## gas-phase reaction SiCpCl3 → SiCpCl2 + Cl
ωB97M-V//PBE0-D3(BJ) results
DH_298 (bond dissociation enthalpy): 472.5 kJ/mol
ΔG (298 K, 1 bar): 429 kJ/mol
ΔG (500 K, 1 bar): 400 kJ/mol
ΔG (700 K, 1 bar): 370 kJ/mol

## the gas-phase reaction TiCl3(NHiPr) → TiCl3 + NHiPr
r²SCAN-D4//PBE0-D3(BJ) results
remark: not checked against measurements
DH_298 (bond dissociation enthalpy): 333.3 kJ/mol

## gas-phase reaction Mg(hmds)2 → Mg(hmds) + hmds, hmds: bis(trimethylsilyl)amido
PBE0-D3(BJ) results
remark: not checked against measurements
DH_298 (bond dissociation enthalpy): 399.3 kJ/mol
reaction entropy change at 298 K, 1 bar: 180 J/(mol K)

## gas-phase reaction Ir(iPr-amd)(chd) → Ir(chd) + iPr-amd, chd: 1,3-cyclohexadiene, iPr-amd: N,N'-diisopropylacetamidinato
CCSD(T)//PBE0-D3(BJ) results
remark: not checked against measurements
DH_298 (bond dissociation enthalpy): 497.4 kJ/mol

## gas-phase reaction BCl2(OH) → BCl(OH) + Cl
ωB97M-V//PBE0-D3(BJ) results
remark: not checked against measurements
DH_298 (bond dissociation enthalpy): 509.3 kJ/mol
ΔG (298 K, 1 bar): 469 kJ/mol
ΔG (500 K, 1 bar): 441 kJ/mol
ΔG (700 K, 1 bar): 413 kJ/mol

## gas-phase reaction Mo(CO)5(OH2) → Mo(CO)5 + H2O
ωB97M(2)//PBE0-D3(BJ) results
remark: this method missed its lab check
DH_298 (bond dissociation enthalpy): 79.0 kJ/mol

## gas-phase reaction ZnCl(NHEt) → ZnCl + NHEt
PBE0-D3(BJ) results
remark: not checked against measurements
DH_298 (bond dissociation enthalpy): 294.4 kJ/mol
reaction entropy change at 298 K, 1 bar: 154 J/(mol K)

## gas-phase reaction Rh(iPr-amd)3 → Rh(iPr-amd)2 + iPr-amd, iPr-amd: N,N'-diisopropylacetamidinato
PBE0-D3(BJ) results
remark: not checked against measurements
DH_298 (bond dissociation enthalpy): 259.2 kJ/mol
reaction entropy change at 298 K, 1 bar: 269 J/(mol K)

## the gas-phase reaction BiMe2F → BiMe2 + F
CCSD(T)//PBE0-D3(BJ) results
remark: not checked against measurements
DH_298 (bond dissociation enthalpy): 414.6 kJ/mol

## gas-phase reaction Hf(NMe2)3(OSiH3) → Hf(NMe2)2(OSiH3) + NMe2
r²SCAN-D4//PBE0-D3(BJ) results
remark: not checked against measurements
DH_298 (bond dissociation enthalpy): 364.2 kJ/mol

## gas-phase reaction BiH2Et → BiH2 + Et
PBE0-D3(BJ) results
remark: not checked against measurements
DH_298 (bond dissociation enthalpy): 186.6 kJ/mol
reaction entropy change at 298 K, 1 bar: 174 J/(mol K)

## the gas-phase reaction S(OiPr)2 → S(OiPr) + OiPr
ωB97M-V//PBE0-D3(BJ) results
remark: not checked against measurements
DH_298 (bond dissociation enthalpy): 272.2 kJ/mol
ΔG (298 K, 1 bar): 212 kJ/mol
ΔG (500 K, 1 bar): 169 kJ/mol
ΔG (700 K, 1 bar): 127 kJ/mol

## gas-phase reaction PCl2(NEtMe) → PCl2 + NEtMe
ωB97M(2)//PBE0-D3(BJ) results
remark: not checked against measurements
DH_298 (bond dissociation enthalpy): 311.4 kJ/mol

## gas-phase reaction PH2(NEt2) → PH2 + NEt2
ωB97M(2)//PBE0-D3(BJ) results
remark: not checked against measurements
DH_298 (bond dissociation enthalpy): 278.1 kJ/mol

## the gas-phase reaction InI2 → InI + I
PBE0-D3(BJ) results
remark: not checked against measurements
DH_298 (bond dissociation enthalpy): 107.3 kJ/mol
reaction entropy change at 298 K, 1 bar: 101 J/(mol K)

## gas-phase reaction SiMe3(NiPr2) → SiMe3 + NiPr2
ωB97M(2)//PBE0-D3(BJ) results
remark: not checked against measurements
DH_298 (bond dissociation enthalpy): 389.5 kJ/mol